Computed values

Co1 Mo1 Ti3 V3 (#146) was studied in DFT-HSE06 (remark: doubtful: it includes the strain energy of another functional's geometry), where its energy relative to the R-3 order equals 24.94 meV/atom. As2 Ca2 Ge1 (#36) was studied in DFT-HSE06, where its computed band gap equals 0.54 eV. Cd1 Pb5 Se6 (#164) (at 2 gigapascals) was studied in DFT-r2SCAN, where its volume equals 27.4 Å³/atom. Lu2S3 (Pnma) (on the lattice of Bi2S3) was studied in r2SCAN+D3(BJ) (remark: doubtful), where its hole mass (harmonic mean over directions) equals 1.477 m_e. Br6 Hf1 Li2 (#162) was studied in rev-vdW-DF2, where its bulk modulus equals 16 GPa. Within PET-OMAD-S (machine-learned potential), Tl1 Zr5 (#65) (ε_biax = +0.8% in the (010) plane) is found to have a volume of 22.1 Å³/atom. Within PET-OMAD-S (machine-learned potential), Co1 Mg1 Ni3 O8 (#166) (+3% biaxial strain in (11-20), no Poisson relaxation) is found to have an energy relative to the unstrained cell of 13.74 meV/atom and a mean in-plane stress, positive in tension of 6.814 GPa. Within WC, Cu1 Ni5 (#187) is found to have a net moment of 0.48 μB/atom. Within DFT-r2SCAN, Cu1 S1 Sc2 (#63) is found to have an energy of formation of -1.21 eV/atom. Sb2TeO6 (Ccce) was studied in TASK, where its mean electron mass equals 0.63 m_e. Mg4 O8 Si1 Sn1 (#156) (+2% [1-100] uniaxial strain) was studied in DFT (LDA), where its mean electron mass equals 0.42 m_e. CdZn4O5 (Immm) was studied in DFT-r2SCAN, where its volume equals 10.5 Å³/atom.